Calculated properties

InGaZnO$_4$ in a low-density amorphous state at 5.24 g/cm³, O atom (bonded to 1 In, 1 Ga and 1 Zn at 1.87 to 2.10 Å), defect-free, quenched sample 1
functional: HSE06 on r2SCAN geometries
remark: such values missed their lab check; a learned potential made the glass
¹⁷O quadrupolar coupling constant C_Q: 5.06 MHz